DFT-r2SCAN predicts that monoclinic Ca₂Zn₂As₃ (C2/m) has a theoretical density of 4.77 g/cm^3, a formation energy with respect to competing phases of 8 meV atom⁻¹ and a cohesive energy per atom of 3.18 eV/atom. r2SCAN+rVV10 predicts that tetragonal Ba₂MoO₄ (I4/mmm) has a theoretical density of 6.65 g/cm^3, a formation energy with respect to competing phases of -9 meV atom⁻¹, a cohesive energy per atom of 5.90 eV/atom and a DOS at the Fermi level of 0.19 per eV per atom. DFT-r2SCAN gives Be7ZnSn8Sb16 (I-4) a theoretical density of 5.50 g/cm^3, a formation energy with respect to competing phases of 3 meV atom⁻¹ and a cohesive energy per atom of 3.01 eV/atom. r2SCAN+rVV10 predicts that rhombohedral Cu₃Mn₃Te₈ (R3̄m) has a theoretical density of 6.59 g/cm^3, a formation energy with respect to competing phases of 30 meV atom⁻¹, a cohesive energy per atom of 3.32 eV/atom and a DOS at the Fermi level of 0.56 per eV per atom. DFT-r2SCAN predicts that tetragonal MnCu₁₂Ga₃ (P4/mmm) has a theoretical density of 8.73 g/cm^3, a formation energy with respect to competing phases of 29 meV atom⁻¹, a cohesive energy per atom of 3.73 eV/atom and a DOS at the Fermi level of 0.29 per eV per atom. DFT-r2SCAN gives orthorhombic Ba₃PdCd₃ (Imm2) a theoretical density of 5.69 g/cm^3, a formation energy with respect to competing phases of 17 meV atom⁻¹, a cohesive energy per atom of 2.34 eV/atom and a DOS at the Fermi level of 0.71 per eV per atom. DFT-r2SCAN gives AgZn2BO4 (I-42m) a theoretical density of 6.27 g/cm^3, a formation energy with respect to competing phases of 45 meV atom⁻¹ and a cohesive energy per atom of 4.56 eV/atom. DFT-r2SCAN predicts that trigonal Ba₆PtAu (P3̄1c) has a theoretical density of 4.86 g/cm^3, a formation energy with respect to competing phases of 6 meV atom⁻¹, a cohesive energy per atom of 3.16 eV/atom and a DOS at the Fermi level of 0.68 per eV per atom. r2SCANh gives orthorhombic KCuMg₂₈Al₂O₃₂ (Cmmm) (spin polarization neglected) a theoretical density of 3.72 g/cm^3. DFT-r2SCAN predicts that tetragonal NiPt₈ (I4/mmm) has a theoretical density of 20.03 g/cm^3, a formation energy with respect to competing phases of 1 meV atom⁻¹, a cohesive energy per atom of 5.61 eV/atom and a DOS at the Fermi level of 1.03 per eV per atom. DFT-r2SCAN gives monoclinic Mn₇Si₃O₁₄ (P2₁) a theoretical density of 4.25 g/cm^3, a formation energy with respect to competing phases of 54 meV atom⁻¹ and a cohesive energy per atom of 5.52 eV/atom. r2SCAN+rVV10 gives tetragonal Cd₂SnGeAs₄ (I4̄) a theoretical density of 5.62 g/cm^3, a formation energy with respect to competing phases of 3 meV atom⁻¹ and a cohesive energy per atom of 2.96 eV/atom. DFT-r2SCAN gives triclinic Pm₁₅SbSe₈O₄₈ (P1) a theoretical density of 6.55 g/cm^3 and a formation energy with respect to competing phases of 85 meV atom⁻¹. DFT-r2SCAN gives monoclinic Zr₈O₃N (C2/m) a theoretical density of 6.77 g/cm^3, a formation energy with respect to competing phases of 56 meV atom⁻¹, a cohesive energy per atom of 6.68 eV/atom and a DOS at the Fermi level of 0.27 per eV per atom. DFT-r2SCAN gives monoclinic Hf₃₆Ge₁₂N₁₂Cl (Pm) (spin polarization neglected) a theoretical density of 12.60 g/cm^3, a cohesive energy per atom of 6.64 eV/atom and a DOS at the Fermi level of 0.369 per eV per atom. DFT-r2SCAN predicts that monoclinic SrLaZnRuO₆ (Pc) has a theoretical density of 6.56 g/cm^3, a formation energy with respect to competing phases of -12 meV atom⁻¹ and a cohesive energy per atom of 5.44 eV/atom. r2SCAN+rVV10 predicts that Sr2IrZn (Amm2) has a theoretical density of 6.58 g/cm^3, a formation energy with respect to competing phases of 42 meV atom⁻¹, a cohesive energy per atom of 3.55 eV/atom and a DOS at the Fermi level of 0.44 per eV per atom. DFT-r2SCAN gives westerveldite (FeAs) a theoretical density of 7.76 g/cm^3, a formation energy with respect to competing phases of -2 meV atom⁻¹, a cohesive energy per atom of 3.87 eV/atom and a DOS at the Fermi level of 0.08 per eV per atom. As measured, it has a density of 7.85 g/cm³ (orthorhombic). DFT-r2SCAN predicts that triclinic InGa₃O₆ (P1̄) has a theoretical density of 6.13 g/cm^3, a formation energy with respect to competing phases of 12 meV atom⁻¹ and a cohesive energy per atom of 4.81 eV/atom. DFT-r2SCAN predicts that cubic Cr₃RhN (Pm3̄m) (spin polarization neglected) has a theoretical density of 8.37 g/cm^3, a cohesive energy per atom of 4.22 eV/atom and a DOS at the Fermi level of 1.385 per eV per atom. DFT-PBEsol predicts that hexagonal Al₇C₃N₃ (P6₃mc) has a theoretical density of 3.07 g/cm^3, a formation energy with respect to competing phases of 100 meV atom⁻¹ and a DOS at the Fermi level of 0.11 per eV per atom. In experiments on Al7C3N3 (P63mc), the density is 3.102 g/cm³ (X-ray density, X-ray diffraction). DFT-r2SCAN gives zircon-type NdCrO₄ a theoretical density of 5.03 g/cm^3 and a formation energy with respect to competing phases of -11 meV atom⁻¹. DFT-r2SCAN gives rhombohedral Sr₃PbMgO₆ (R3̄c) (spin polarization neglected) a theoretical density of 6.03 g/cm^3 and a cohesive energy per atom of 4.90 eV/atom. DFT-r2SCAN predicts that Al15Sn8NbO32 (P1) has a theoretical density of 4.10 g/cm^3 and a cohesive energy per atom of 5.77 eV/atom.